DFT results

We ran TPSS on Sn6GeSi3 (R3m) (+3% biaxial strain in the (0001) plane, other dimensions held) (remark: doubtful: the k-mesh, or the interpolation on it, may be too coarse) and found that its density of states within about 0.2 eV of the Fermi energy is 0.084 states/eV per atom.
When Al3SbAs2 (P-3m1, trigonal) is calculated with WC, the density of states within about 0.2 eV of the Fermi energy is 0.335 states/eV per atom.
When Pd2Fe2Mn3 (R3m, rhombohedral) (in the Mn3Fe2Co2 lattice) is calculated with r2SCAN meta-GGA, the density of states within about 0.2 eV of the Fermi energy is 1.279 states/eV per atom.
When Cu2CeAg (P63/mmc, hexagonal) is calculated with r2SCAN meta-GGA (remark: doubtful: the average over energy may be far from the value at the Fermi level itself, and can even change the other way), the density of states within about 0.2 eV of the Fermi energy is 2.085 states/eV per atom.